DFT results

Task: estimate the PET-MAD-S 1.6+D3(BJ) (machine-learned potential) result for ordered Ga0.25Al0.75N in Pm, no. 6 (+3.6% shear strain between [100] and [010]).
Answer: strain energy per atom 4.740 meV per atom and shearing stress 3.991 GPa

Q: What does PET-MAD-S 1.6 (machine-learned potential) give for Tl2Ba2CuO6 in Cmce (-2.4% biaxial strain in the (001) plane)?
A: The strain energy per atom is 9.614 meV per atom and the average in-plane stress (tensile positive) is -4.218 GPa.

Q: What does GFN1-xTB (tight binding) give for Sn2Si7C in P1, no. 1 (+2.4% biaxial strain in the (001) plane)?
A: The strain energy per atom is 6.066 meV per atom and the average in-plane stress (tensile positive) is 1.631 GPa.

Task: estimate the GFN1-xTB (tight binding) result for Al3In2NP4 in Cm, no. 8 (+2% biaxial strain in the (010) plane, other dimensions held).
Answer: strain energy per atom 7.904 meV per atom and average in-plane stress (tensile positive) 2.880 GPa

Q: What does MACE-MPA-0 (machine-learned potential) give for Hf5CN4 in R-3m, no. 166 (+3% biaxial strain in the (0001) plane, other dimensions held)?
A: The strain energy per atom is 38.88 meV per atom and the average in-plane stress (tensile positive) is 16.22 GPa.

Task: estimate the SevenNet-l3i5 (machine-learned potential) result for Fe3InO6 in R3, no. 146 (+2% biaxial strain in the (0001) plane, other dimensions held).
Answer: strain energy per atom 12.12 meV per atom and average in-plane stress (tensile positive) 8.405 GPa

Q: What does MACE-MPA-0 (machine-learned potential) give for Al2Ta5C3 in R-3m, no. 166 (+2% biaxial strain in the (0001) plane, other dimensions held)?
A: The strain energy per atom is 18.21 meV per atom and the average in-plane stress (tensile positive) is 10.07 GPa.

Q: What does r²SCAN give for orthorhombic tridymite (SiO2) in C2221, no. 20 (-0.8% uniaxial strain along [100])?
A: The strain energy per atom is 0.166 meV per atom and the uniaxial stress σ (positive in tension) is -0.435 GPa.

Task: estimate the PET-OMAD-S (machine-learned potential) result for C15 ZrMo2 in Fd-3m (+1.6% uniaxial strain along [110]).
Answer: strain energy per atom 1.506 meV per atom and uniaxial stress σ (positive in tension) 1.730 GPa

Q: What does SevenNet-l3i5 (machine-learned potential) give for Al3PAs2 in P3m1, no. 156 (+1.5% biaxial strain in the (0001) plane)?
A: The strain energy per atom is 4.705 meV per atom and the average in-plane stress (tensile positive) is 2.184 GPa.

Q: What does PET-OMAD-S (machine-learned potential) give for ordered Ta0.25Nb0.75P in Pm, no. 6 (+0.5% uniaxial strain along [001])?
A: The strain energy per atom is 0.194 meV per atom and the uniaxial stress σ (positive in tension) is 0.703 GPa.

Q: What does rev-vdW-DF2 give for MoWSTe3 in P3m1, no. 156 (+2% biaxial strain in the (0001) plane, other dimensions held)?
A: The strain energy per atom is 9.844 meV per atom and the average in-plane stress (tensile positive) is 3.353 GPa.

Task: estimate the GGA-PBEsol result for TiZr2HfO8 in P2/m, no. 10 (+2% biaxial strain in the (001) plane).
Answer: strain energy per atom 8.829 meV per atom and average in-plane stress (tensile positive) 5.852 GPa

Q: What does vdW-DF-C09 give for MoWS2Se2 in P3m1, no. 156 (+1.5% biaxial strain in the (0001) plane, other dimensions held) (remark: doubtful: it includes the strain energy of another functional's geometry)?
A: The strain energy per atom is 2.176 meV per atom.

Task: estimate the PET-OMat-S+D3(BJ) (machine-learned potential) result for VCl2 in C2/m, no. 12 (-1% biaxial strain in the (001) plane) (remark: doubtful: it relaxed to a cell whose proportions differ from the given one's by over 8%).
Answer: strain energy per atom 0.964 meV per atom and average in-plane stress (tensile positive) -0.795 GPa

Task: estimate the GGA-PBEsol result for an ultrathin sheet of TiSSe (+2.4% uniaxial strain in its plane, at right angles to a shortest lattice vector).
Answer: strain energy per atom 3.994 meV per atom and 2D uniaxial stress σ (positive in tension) 1.624 N/m

Task: estimate the MACE-MPA-0 (machine-learned potential) result for gamma-MoC (+1% uniaxial strain along [0001], other dimensions held).
Answer: strain energy per atom 2.400 meV per atom and uniaxial stress σ (positive in tension) 7.434 GPa

Task: estimate the rigid-ion Morse (force field) result for Sc2Ge2O7 in Fd-3m (+1.6% biaxial strain in the (111) plane, other dimensions held).
Answer: strain energy per atom 7.424 meV per atom and average in-plane stress (tensile positive) 6.790 GPa

Q: What does PBE+D3(BJ) give for WSe3 in P4/mbm, no. 127 (+0.75% biaxial strain in the (001) plane)?
A: The strain energy per atom is 0.173 meV per atom and the average in-plane stress (tensile positive) is 0.142 GPa.

Task: estimate the PBE+D3(BJ) result for MoTi3S8 in P-6m2, no. 187 (+0.8% uniaxial strain along [11-20]).
Answer: strain energy per atom 0.476 meV per atom and uniaxial stress σ (positive in tension) 1.179 GPa

Q: What does MACE-MPA-0 (machine-learned potential) give for an ultrathin sheet of ordered In0.5Ga0.5Se (+1.5% biaxial strain in its plane)?
A: The strain energy per atom is 3.630 meV per atom and the average in-plane stress (tensile positive) is 1.089 N/m.

Q: What does PET-OMat-S (machine-learned potential) give for ordered Al0.25In0.75P in P-43m, no. 215 (+1% uniaxial strain along [110])?
A: The strain energy per atom is 0.673 meV per atom and the uniaxial stress σ (positive in tension) is 0.881 GPa.

Q: What does SCAN give for alpha-Fe (+2.25% uniaxial strain along [110], other dimensions held) (remark: doubtful: it includes the strain energy of another functional's geometry)?
A: The strain energy per atom is -6.493 meV per atom.

Q: What does GGA-PBEsol give for Pb4SSe3 in P4/mmm (-1.5% uniaxial strain along [001])?
A: The strain energy per atom is 2.995 meV per atom and the uniaxial stress σ (positive in tension) is -2.330 GPa.